Q: What does DFT-r2SCAN give for a palladium atom occupying a copper lattice site in AgCuNiSn [Ama2, no. 40] (1 out of 8)?
A: The near-Fermi-level density of states (DOS, window half-width ≈ 0.4 eV) is 0.415 states/eV per atom.

Task: estimate the DFT-PBEsol result for Zr substituting for Y (next to 2 C and 1 N) in Y8C3NSe4 [R-3m] (3.12% Zr).
Answer: near-Fermi-level density of states (DOS, window half-width ≈ 0.4 eV) 0.198 states/eV per atom

Task: estimate the DFT-r2SCAN result for Bi substituting for Ag in RhAgF6 [R-3] (1 in 4).
Answer: near-Fermi-level density of states (DOS, window half-width ≈ 0.4 eV) 0.390 states/eV per atom, spin polarisation near the Fermi level -72.84 %, total magnetic moment per cell 6 μ_B and largest atomic spin magnetic moment 0.681 μ_B

Q: What does rev-vdW-DF2 give for Ca$_2$Ir$_5$B$_4$ [Fmmm, no. 69]?
A: The near-Fermi-level density of states (DOS, window half-width ≈ 0.4 eV) is 0.343 states/eV per atom.

Q: What does DFT-HSE06 give for a lithium atom occupying a palladium lattice site (site 1 of 2) in La$_8$PtPd$_5$ [I-4, no. 82] (1 out of 10)?
A: The near-Fermi-level density of states (DOS, window half-width ≈ 0.4 eV) is 0.783 states/eV per atom.

Q: What does DFT-r2SCAN give for Zr$_3$VN [C2/m, no. 12]?
A: The near-Fermi-level density of states (DOS, window half-width ≈ 0.4 eV) is 0.775 states/eV per atom.

Q: What does MS2 give for a bismuth atom occupying a selenium lattice site (next to 1 Sn and 2 Ta) in a sheet of TaSnSSe$_3$ (16.7% Bi doping)?
A: The near-Fermi-level density of states (DOS, window half-width ≈ 0.4 eV) is 0.270 states/eV per atom.

Q: What does DFT-r2SCAN give for a tungsten atom occupying a vanadium lattice site in HfVGa [I4/mmm, no. 139] (1 out of 10)?
A: The near-Fermi-level density of states (DOS, window half-width ≈ 0.4 eV) is 0.784 states/eV per atom.

Task: estimate the DFT-r2SCAN result for Zr2Pd9Zn [P4/mmm].
Answer: near-Fermi-level density of states (DOS, window half-width ≈ 0.4 eV) 0.461 states/eV per atom

Task: estimate the HSEsol result for Yb9Si14Ge [R3].
Answer: near-Fermi-level density of states (DOS, window half-width ≈ 0.4 eV) 0.382 states/eV per atom

Q: What does MS0 give for LaPtGa$_2$Ge [Fmm2, no. 42]?
A: The near-Fermi-level density of states (DOS, window half-width ≈ 0.4 eV) is 0.325 states/eV per atom.

Q: What does r2SCAN+rVV10 give for a bismuth atom occupying an arsenic lattice site in Co$_3$AsO$_8$ [R-3m, no. 166] (1 out of 4)?
A: The near-Fermi-level density of states (DOS, window half-width ≈ 0.4 eV) is 0.471 states/eV per atom, the spin polarisation near the Fermi level is -78.10 %, the total magnetic moment per cell is 7.999 μ_B and the largest atomic spin magnetic moment is 0.506 μ_B.

Q: What does DFT-HSE06 give for La$_4$AlSbSeS [P-1, no. 2]?
A: The near-Fermi-level density of states (DOS, window half-width ≈ 0.4 eV) is 0.377 states/eV per atom and the ΔE$_{mix}$ vs. P2/m La$_4$AlSbSe$_2$ and P2/m La$_4$AlSbS$_2$ is 4.494 meV atom⁻¹.

Q: What does DFT-HSE06 give for a neutral vacancy on the rhodium sublattice (6-fold site) in AgRh$_5$Se$_8$ [I-4m2, no. 119] (28-atom supercell)?
A: The near-Fermi-level density of states (DOS, window half-width ≈ 0.4 eV) is 0.368 states/eV per atom.

Task: estimate the DFT-r2SCAN result for a neutral zirconium antisite on the aluminum site in ZrGa$_2$Al [I-4m2, no. 119] (36-atom supercell).
Answer: near-Fermi-level density of states (DOS, window half-width ≈ 0.4 eV) 0.318 states/eV per atom

Q: What does r2SCAN+rVV10 give for an indium atom occupying a hafnium lattice site in Hf$_4$Co$_7$Ge$_6$ [Im-3m, no. 229] (1 out of 8)?
A: The near-Fermi-level density of states (DOS, window half-width ≈ 0.4 eV) is 0.467 states/eV per atom.